{"compound": "ScPt₃ (110) grown on Gd₂O₃ (110)", "method": "r²SCAN+rVV10", "remark": "this method failed a lab check: work of separation", "work of separation (WoS) [J/m2]": 2.44}
{"compound": "monolayer GaTe on W(100)", "method": "r²SCAN+rVV10 with HSE06 band edges", "remark": "the sheet didn't stay whole; this method failed a lab check: a barrier's change between two contacts, against spectra", "n-type Schottky barrier [eV]": 1.263, "p-type Schottky barrier [eV]": 0.86}
{"compound": "AlP (110) grown on ZnSiAs₂ (110), coincidence cell 2", "method": "r²SCAN+rVV10", "interfacial separation energy per unit area [J/m2]": 1.10, "shortest interatomic distance across the interface [Å]": 2.30, "interface dipole energy [eV]": -0.01}
{"compound": "WTe₂ (001) grown on triclinic HfZrO₄ (110) [baddeleyite (110)]", "method": "r²SCAN+rVV10", "remark": "this method failed a lab check: work of separation", "work of separation (WoS) [J/m2]": 0.42}